First-principles data

With ωB97M-V/SMD//B3LYP-D4, we obtain for H3O⁺-assisted hydrolysis of Si(CH3)(NH2)2–NHSiH3 (a cluster mimicking SiCN) at the Si–N bond in water (1 M etchant, 3 more waters treated explicitly, associative channel, distinct from the lowest-lying path found) (remark: this method missed its lab check; ωB97M-V's Si-N barriers are far below those from measured etch rates) a Gibbs energy barrier at 25 °C (largest rise from the reactants or any minimum reached first) of 82.7 kJ/mol. With r2SCAN-D4/SMD//B3LYP-D4, we obtain for F⁻-promoted hydrolytic cleavage of the Si–N bond of Si(OH)3-NHSiH3 (a cluster representing silicon nitride) in water (1 M etchant, 3 more waters treated explicitly, associative channel, distinct from the lowest-lying path found) (remark: this method missed its lab check; ωB97M-V's Si-N barriers are far below those from measured etch rates) a Gibbs energy barrier at 25 °C (largest rise from the reactants or any minimum reached first) of 81.0 kJ/mol. Calculations on the splitting of the silicon–hydrogen bond of SiH(GeH3)2–H (a cluster mimicking SiGe) by the OH⁻ anion in water (with 3 extra explicit water molecules and 1 M etchant, via an associative route) with LC-ωPBE-D3(BJ)/SMD//B3LYP-D4 (remark: this method missed its lab check) yield a Gibbs energy barrier at 25 °C (largest rise from the reactants or any minimum reached first) of 78.9 kJ/mol and a log10 of the Eyring rate per bond in s⁻¹ (25 °C, 1 mol/L of etchant) of -1.0. Calculations on the aqueous cleavage of the Si-Si bond of Si(OH)-Si across the dimer of a nine-atom cage cut from Si(100) and capped with H (a cluster model of silicon) by water (in neat water with 3 additional explicit waters, direct route without adduct formation) with PBE0-D3(BJ)/SMD//B3LYP-D4 (remark: this method missed its lab check; a lower path may exist) yield a Gibbs energy barrier at 25 °C (largest rise from the reactants or any minimum reached first) of 71.8 kJ/mol and a log10 of the Eyring rate per bond in s⁻¹ (25 °C, in pure water) of 0.2. With r2SCAN-D4/SMD//B3LYP-D4, we obtain for the cleavage of the Si–O bond in Si(OH)3-OH by aqueous H2PO4⁻ (1 M etchant, 3 more waters treated explicitly, associative channel, distinct from the lowest-lying path found) (remark: this method missed its lab check) a Gibbs energy barrier at 25 °C (largest rise from the reactants or any minimum reached first) of 49.4 kJ/mol. With ωB97M-V/SMD//B3LYP-D4, we obtain for the aqueous cleavage of the Si-H bond of SiH(SiH3)2-H (a cluster model of silicon) by HF2⁻ (2 further explicit waters, etchant at 1 mol/L, associative path) (remark: this method missed its lab check) a Gibbs energy barrier at 25 °C (largest rise from the reactants or any minimum reached first) of 76.7 kJ/mol, a log10 of the Eyring rate per bond in s⁻¹ (25 °C, 1 mol/L of etchant) of -0.7 and a log10 of the second-order Eyring rate constant per bond in L mol⁻¹ s⁻¹ (25 °C, dilute limit) of -0.7. Calculations on the aqueous cleavage of the Si-C bond of Si(OH)3-CH2SiH3 (a cluster model of SiC or SiCO) by HF (1 further explicit water, etchant at 1 mol/L, dissociative path) with ωB97M-V/SMD//B3LYP-D4 (remark: this method missed its lab check) yield a Gibbs energy barrier at 25 °C (largest rise from the reactants or any minimum reached first) of 164.6 kJ/mol, a log10 of the Eyring rate per bond in s⁻¹ (25 °C, 1 mol/L of etchant) of -16.0 and a log10 of the second-order Eyring rate constant per bond in L mol⁻¹ s⁻¹ (25 °C, dilute limit) of -16.0. Calculations on oxidation by aqueous ClO⁻ of the Si–H bond in silicon modeled as a Si(SiH3)3–H cluster (with 3 extra water molecules treated explicitly, 1 mol L⁻¹ etchant, oxidation via a multistep mechanism) with r2SCAN-D4/SMD//B3LYP-D4 (remark: this method missed its lab check) yield a Gibbs energy barrier at 25 °C (largest rise from the reactants or any minimum reached first) of 60.0 kJ/mol and a log10 of the Eyring rate per bond in s⁻¹ (25 °C, 1 mol/L of etchant) of 2.3. With PBE0-D3(BJ)/SMD//B3LYP-D4, we obtain for the aqueous cleavage of the Ga-O bond of Ga(OH)2(H2O)-OZn(OH)(H2O)2 (a cluster model of an oxide of In, Ga, Zn or Sn, such as IGZO or ITO) by acid hydrolysis with H3O⁺ (hydrolysis in 1 M etchant with 3 extra explicit solvent waters) (remark: this method missed its lab check; the metal has fewer neighbors than in many solids, so may react far more easily than its film; the metal may hold too few waters; ωB97M-V's barriers on metals are below measured ones; forms with a further bridge, which can be much lower, were left out) a Gibbs energy barrier at 25 °C (largest rise from the reactants or any minimum reached first) of 61.5 kJ/mol and a log10 of the Eyring rate per bond in s⁻¹ (25 °C, 1 mol/L of etchant) of 2.0. Calculations on the ring opening of Si(OH)2O(SiH2O) (a cluster model for strained SiO2) by H3PO4 in water at the Si–O bond of Si(OH)2-O (with 3 extra explicit water molecules and 1 M etchant, via an associative route) with r2SCAN-D4/SMD//B3LYP-D4 (remark: this method missed its lab check) yield a Gibbs energy barrier at 25 °C (largest rise from the reactants or any minimum reached first) of 25.0 kJ/mol and a log10 of the Eyring rate per bond in s⁻¹ (25 °C, 1 mol/L of etchant) of 8.4. With PBE0-D3(BJ)/SMD//B3LYP-D4, we obtain for the aqueous cleavage of the Si-C bond of Si(OH)3-C≡CH (a cluster model of a low-k film, as made or after a plasma) by HF2⁻ (with 3 extra explicit water molecules and 1 M etchant, via an associative route) (remark: this method missed its lab check; B3LYP-D4 and ωB97M-V disagree, so the saddle may be misplaced) a Gibbs energy barrier at 25 °C (largest rise from the reactants or any minimum reached first) of 60.0 kJ/mol and a log10 of the Eyring rate per bond in s⁻¹ (25 °C, 1 mol/L of etchant) of 2.3. With ωB97M-V/C-PCM//B3LYP-D4, we obtain for the aqueous cleavage of the Si-O bond of Si(OH)2F-OSi(OH)3 (a cluster model of SiO2) by water (helped by acetic acid) (with 3 extra explicit water molecules and 1 M etchant, via an associative route) (remark: this method missed its lab check) a Gibbs energy barrier at 25 °C (largest rise from the reactants or any minimum reached first) of 59.8 kJ/mol and a log10 of the Eyring rate per bond in s⁻¹ (25 °C, 1 mol/L of etchant) of 2.3. With PBE0-D3(BJ)/SMD//B3LYP-D4, we obtain for the aqueous cleavage of the Si-O bond of Si(OH)2F-OSi(OH)3 (a cluster model of SiO2) by OH⁻ (6 further explicit waters, etchant at 1 mol/L, associative path) (remark: this method missed its lab check) a Gibbs energy barrier at 25 °C (largest rise from the reactants or any minimum reached first) of 49.5 kJ/mol and a log10 of the Eyring rate per bond in s⁻¹ (25 °C, 1 mol/L of etchant) of 4.1. Calculations on the aqueous cleavage of the Si-O bond of Si(OSiH3)F2-OSiH3 (a cluster model of SiO2) by NH2OH (by its O) (3 further explicit waters, etchant at 1 mol/L, an alternative to the lowest path found, associative path) with r2SCAN-D4/SMD//B3LYP-D4 (remark: this method missed its lab check) yield a Gibbs energy barrier at 25 °C (largest rise from the reactants or any minimum reached first) of 46.0 kJ/mol. With ωB97M-V/C-PCM//B3LYP-D4, we obtain for the wet-etch step in which H3PO4 in water breaks the Si-F bond of SiF3-F (with 3 extra explicit water molecules and 1 M etchant, via an associative route) (remark: this method missed its lab check) a Gibbs energy barrier at 25 °C (largest rise from the reactants or any minimum reached first) of 55.7 kJ/mol and a log10 of the Eyring rate per bond in s⁻¹ (25 °C, 1 mol/L of etchant) of 3.0. Calculations on Ge–Si bond cleavage in Ge(SiH3)(OH)2-SiH3 (SiGe cluster model) by two HF molecules in aqueous solution (1 M pre-complexed etchant, +3 explicit H2O, associative route, alternative to the lowest route found) with r2SCAN-D4/SMD//B3LYP-D4 (remark: this method missed its lab check; ωB97M-V's barriers for Ge and SiGe are far above those from measured etch rates) yield a Gibbs energy barrier at 25 °C (largest rise from the reactants or any minimum reached first) of 142.2 kJ/mol. With ωB97M-V/SMD//B3LYP-D4, we obtain for the cleavage of the Si–O bond by H3PO4 in water for the Si(OSiH3)2(OH)-OSiH3 cluster model of SiO2 (with 3 extra explicit water molecules and 1 M etchant, via an associative route) (remark: this method missed its lab check) a Gibbs energy barrier at 25 °C (largest rise from the reactants or any minimum reached first) of 74.6 kJ/mol, a log10 of the Eyring rate per bond in s⁻¹ (25 °C, 1 mol/L of etchant) of -0.3 and a log10 of the second-order Eyring rate constant per bond in L mol⁻¹ s⁻¹ (25 °C, dilute limit) of -0.3. Calculations on the aqueous-phase scission of the Si-O linkage by H3PO4 with H3O⁺ in the Si(OSiH3)2(CH3)-OSiH3 cluster representing a low-κ organosilicate dielectric (3 additional explicit water molecules, 1 M preassociated etchant, direct pathway without adduct formation) with PBE0-D3(BJ)/SMD//B3LYP-D4 (remark: this method missed its lab check) yield a Gibbs energy barrier at 25 °C (largest rise from the reactants or any minimum reached first) of 71.5 kJ/mol and a log10 of the Eyring rate per bond in s⁻¹ (25 °C, 1 mol/L of preassociated etchant) of 0.3. With LC-ωPBE-D3(BJ)/SMD//B3LYP-D4, we obtain for the cleavage of the In–O bond by HF in water for the In(OH)F(H2O)-OIn(OH)2(H2O) cluster model of In2O3 (3 extra explicit H2O, [etchant] = 1 M, incoming ligand coordinates to the metal first) (remark: this method missed its lab check; the metal has fewer neighbors than in many solids, so may react far more easily than its film; the metal may hold too few waters; ωB97M-V's barriers on metals are below measured ones; forms with a further bridge, which can be much lower, were left out) a Gibbs energy barrier at 25 °C (largest rise from the reactants or any minimum reached first) of 41.8 kJ/mol and a log10 of the Eyring rate per bond in s⁻¹ (25 °C, 1 mol/L of etchant) of 5.5. Calculations on the aqueous cleavage of the Al-Sb bond of Al(OH)2(H2O)-SbH2 (a cluster model of AlSb) by HF (3 further explicit waters, etchant at 1 mol/L, a path on which the metal first binds the new group) with ωB97M-V/SMD//B3LYP-D4 (remark: this method missed its lab check; the metal has fewer neighbors than in many solids, so may react far more easily than its film; the metal may hold too few waters; ωB97M-V's barriers on metals are below measured ones) yield a Gibbs energy barrier at 25 °C (largest rise from the reactants or any minimum reached first) of 31.6 kJ/mol and a log10 of the Eyring rate per bond in s⁻¹ (25 °C, 1 mol/L of etchant) of 7.2. Calculations on the reaction in water of the OH⁻ anion with the silicon nitride model compound Si(NH2)3-NHSiH3 to break the Si–N bond (with 3 extra explicit water molecules and 1 M etchant, via an associative route) with ωB97M-V/C-PCM//B3LYP-D4 (remark: this method missed its lab check; ωB97M-V's Si-N barriers are far below those from measured etch rates) yield a Gibbs energy barrier at 25 °C (largest rise from the reactants or any minimum reached first) of 77.7 kJ/mol and a log10 of the Eyring rate per bond in s⁻¹ (25 °C, 1 mol/L of etchant) of -0.8. With PBE0-D3(BJ)/SMD//B3LYP-D4, we obtain for HF2⁻-induced Si–N bond breaking in water at the Si(NH2)-NH vertex of a Si4(NH)6 cage that represents silicon nitride and carries H at its remaining vertices (with 3 extra explicit water molecules and 1 M etchant, via an associative route) (remark: this method missed its lab check; ωB97M-V's Si-N barriers are far below those from measured etch rates) a Gibbs energy barrier at 25 °C (largest rise from the reactants or any minimum reached first) of 42.6 kJ/mol and a log10 of the Eyring rate per bond in s⁻¹ (25 °C, 1 mol/L of etchant) of 5.3. With ωB97M-V/C-PCM//B3LYP-D4, we obtain for the aqueous cleavage of the Si-N bond of Si(OH)2-NH in the ring Si(OH)2NH(SiH2NH) (a cluster model of silicon nitride) by H3PO4 (3 further explicit waters, etchant at 1 mol/L, an alternative to the lowest path found, associative path) (remark: this method missed its lab check; rough, as a constrained structure stands in for a saddle; ωB97M-V's Si-N barriers are far below those from measured etch rates) a Gibbs energy barrier at 25 °C (largest rise from the reactants or any minimum reached first) of 16.2 kJ/mol. Calculations on H3O⁺-assisted hydrolysis of Si(CH3)2(NH2)–NHSiH3 (a cluster mimicking SiCN) at the Si–N bond in water (with 3 extra explicit water molecules and 1 M etchant, via an associative route) with ωB97M-V/C-PCM//B3LYP-D4 (remark: this method missed its lab check; ωB97M-V's Si-N barriers are far below those from measured etch rates) yield a Gibbs energy barrier at 25 °C (largest rise from the reactants or any minimum reached first) of 54.4 kJ/mol and a log10 of the Eyring rate per bond in s⁻¹ (25 °C, 1 mol/L of etchant) of 3.3. With r2SCAN-D4/SMD//B3LYP-D4, we obtain for the cleavage of the Si–O bond of Si(OH)3-OH by F⁻ in water (with 3 extra explicit water molecules and 1 M etchant, via an associative route) (remark: this method missed its lab check) a Gibbs energy barrier at 25 °C (largest rise from the reactants or any minimum reached first) of 61.9 kJ/mol and a log10 of the Eyring rate per bond in s⁻¹ (25 °C, 1 mol/L of etchant) of 1.9. Calculations on Ga–P bond oxidation in GaCl2(H2O)-PH2 (GaP cluster model) by aqueous Br2 (with 3 extra water molecules treated explicitly, 1 mol L⁻¹ etchant, oxidation via a multistep mechanism) with PBE0-D3(BJ)/SMD//B3LYP-D4 (remark: this method missed its lab check; the metal has fewer neighbors than in many solids, so may react far more easily than its film; the metal may hold too few waters; ωB97M-V's barriers on metals are below measured ones) yield a Gibbs energy barrier at 25 °C (largest rise from the reactants or any minimum reached first) of 21.7 kJ/mol and a log10 of the Eyring rate per bond in s⁻¹ (25 °C, 1 mol/L of etchant) of 9.0. With ωB97M-V/SMD//B3LYP-D4, we obtain for the Si–Si bond-breaking reaction between OH⁻ and SiH(GeH3)(SiH3)-SiH3, a cluster model for SiGe, in water (with 3 extra explicit water molecules and 1 M etchant, via an associative route) (remark: this method missed its lab check) a Gibbs energy barrier at 25 °C (largest rise from the reactants or any minimum reached first) of 61.0 kJ/mol, a log10 of the Eyring rate per bond in s⁻¹ (25 °C, 1 mol/L of etchant) of 2.1 and a log10 of the second-order Eyring rate constant per bond in L mol⁻¹ s⁻¹ (25 °C, dilute limit) of 2.1. Calculations on the aqueous cleavage of the Ge-O bond of Ge(OH)3-OSiH3 (a cluster model of SiGe's oxide) by HO2⁻ (keeping its O-O bond) (with 3 extra explicit water molecules and 1 M etchant, via an associative route) with ωB97M-V/C-PCM//B3LYP-D4 (remark: this method missed its lab check) yield a Gibbs energy barrier at 25 °C (largest rise from the reactants or any minimum reached first) of 49.4 kJ/mol and a log10 of the Eyring rate per bond in s⁻¹ (25 °C, 1 mol/L of etchant) of 4.1. Calculations on the aqueous cleavage of the Si-Si bond of Si(SiH3)(OH)2-SiH3 (a cluster model of silicon) by H2F3⁻ (3 further explicit waters, etchant at 1 mol/L, an alternative to the lowest path found, associative path) with r2SCAN-D4/SMD//B3LYP-D4 (remark: this method missed its lab check) yield a Gibbs energy barrier at 25 °C (largest rise from the reactants or any minimum reached first) of 54.2 kJ/mol. With ωB97M-V/SMD//B3LYP-D4, we obtain for the hydrolysis of the Si–F bond of SiH3-F in water (in neat water with 3 additional explicit waters, associative route) (remark: this method missed its lab check) a Gibbs energy barrier at 25 °C (largest rise from the reactants or any minimum reached first) of 64.9 kJ/mol and a log10 of the Eyring rate per bond in s⁻¹ (25 °C, in pure water) of 1.4. With r2SCAN-D4/SMD//B3LYP-D4, we obtain for the aqueous cleavage of the Ga-N bond of [Ga(OH)3-NH2]⁻ (a cluster model of GaN in an alkali) by H2O2 (keeping its O-O bond) (3 extra explicit H2O, [etchant] = 1 M, incoming ligand coordinates to the metal first) (remark: this method missed its lab check; the metal has fewer neighbors than in many solids, so may react far more easily than its film; the metal may hold too few waters; ωB97M-V's barriers on metals are below measured ones) a Gibbs energy barrier at 25 °C (largest rise from the reactants or any minimum reached first) of 29.7 kJ/mol and a log10 of the Eyring rate per bond in s⁻¹ (25 °C, 1 mol/L of etchant) of 7.6. Calculations on the aqueous cleavage of the Si-C bond of Si(OH)3-CH2SiH3 (a cluster model of SiC or SiCO) by acid hydrolysis with H3O⁺ (3 further explicit waters, etchant at 1 mol/L, dissociative path) with r2SCAN-D4/SMD//B3LYP-D4 (remark: this method missed its lab check; probably too high, as the hydronium must stay beside the bond) yield a Gibbs energy barrier at 25 °C (largest rise from the reactants or any minimum reached first) of 146.1 kJ/mol and a log10 of the Eyring rate per bond in s⁻¹ (25 °C, 1 mol/L of etchant) of -12.8.